Compound & Space group & System & Functional & Result \\
\hline
InGaSe2 & - & sheet, +3.2% uniaxial strain along a shortest lattice vector, other dimensions held & DFT (PBE) & calculated energy band gap 1.1 eV \\
CoRuMo2Ta4 & R-3m & +2% biaxial strain parallel to (0001) & DFT (PBEsol) & cell parameter a 4.536 Å; lattice parameter c 21.39 Å; crystallographic density Dx 14.06 g/cm3; average nearest-neighbor distance 2.656 Å; min. Co–1NN distance 2.651 Å; d_max from Co to its first coordination shell 2.763 Å \\